Simulation summary

According to GGA-PBEsol, LaInPo2 (Amm2) has a bulk modulus of 48 GPa.

According to optB88-vdW, AsBa2 (I4/mmm) has a density of states within about 0.2 eV of the Fermi level of 0.608 states/eV per atom.

According to HSE06, a neutral S-site vacancy (V_{S}) in NaRbS2Zn (C2/c) (30-atom cell) has a computed widest gap near the Fermi level of 2.407 eV and a computed gap between filled and empty levels of 2.407 eV.

At the vdW-DF-C09 level, a neutral Ir-on-Sn antisite (Ir_{Sn}) in Ir4Sn4Sr3 (I-42m) (33-atom cell, from the pure elements) (remark: doubtful: it includes the strain energy of another functional's geometry) shows a defect formation energy of 1.65 eV.

At the HISS level, a sheet of TaMoSe3Te shows an electron affinity of 5.13 eV.

At the TASK level, a 2D form of ordered Sn0.6Ge0.4S0.4Se1.6 (Cm) (1 layer) (remark: doubtful) shows an ionization energy of 6.24 eV.

According to r2SCAN+rVV10, Ag substituting for Sn in Ni3Sn (P63/mmc) (1 in 6) has a density of states within about 0.4 eV of the Fermi level of 1.086 states/eV per atom.

At the PBEsol+DMFT level, a (100) film of V2Al3 (about 9 Å thick ({310} on the underlying cubic axes), with Ga for the outermost Al) shows a largest lasting moment of a d shell in the paramagnet of 0.818 μB, a largest instantaneous moment of a d shell of 2.181 μB and a mass enhancement of the quasiparticles of 1.500.

At the SevenNet-0 (machine-learned potential) level, a neutral Ni vacancy (next to 11 Ni and 1 Si) in Ni8Si (I4/mmm) (27-atom cell, Ni-rich) shows a defect formation energy of 1.05 eV.

At the LDA level, the (010) surface of CuFe2S3 (Pnma) (14.4 Å film) shows a work function of 5.10 eV.

According to r²SCAN, Ge2W (Cmcm) has a density of 11.85 g/cm³, a mean distance to the nearest neighbour of 2.663 Å, a lattice constant a of 3.298 Å, a lattice constant b of 12.79 Å, a lattice constant c of 4.373 Å and a mean distance from Ge to its 10 nearest neighbours of 2.745 Å. In the lab, Ge2W (MoSi2 type, I4/mmm) shows a density of 12.1 g/cm³ (X-ray density, Ge-rich limit of homogeneity range, X-ray powder diffraction).

According to HISS, the (100) surface of GdTe2 (P4/nmm) (11.0 Å film) has a largest spin moment on one atom of 7.086 μB.

At the r2SCAN+SOC level, Pd7Pt2 (P-62m) shows a density of states within about 0.4 eV of the Fermi level of 1.581 states/eV per atom.

According to HSE06, ordered Ba1.5Sr0.5MgS2Br2 (Amm2) has an energy of formation of -2.12 eV/atom.

At the SG4 level, a neutral Ge-on-Ag antisite (Ge_{Ag}) (site 1 of 2) in Ag2GaGeTe4 (I-4) (32-atom cell) shows a density of states within about 0.4 eV of the Fermi level of 0.332 states/eV per atom.

At the EAM (force field) level, Pt6Ag3AuCu4 (P1) shows a shear modulus (Hill average) of 55.38 GPa, a Young's modulus (Hill average) of 152.0 GPa, a highest zone-centre vibration of the computed cell of 216.5 cm⁻¹, an energy of mixing from Pt3Ag2Cu2 and Pt3Au2Cu2 in the C2/m structure of -4.156 meV/atom, a Poisson's ratio (Hill average) of 0.372 and a longitudinal speed of sound in a polycrystal of 4.090 km/s.